With ωB97X-D3(BJ), we obtain for gaseous CuCl(thf) (name: chloro(tetrahydrofuran)copper) an interatomic distance d(Cu-Cl) of 2.085 Å, an interatomic distance d(Cu-O) of 1.938 Å and an angle subtended at Cu by Cl and O of 180 °.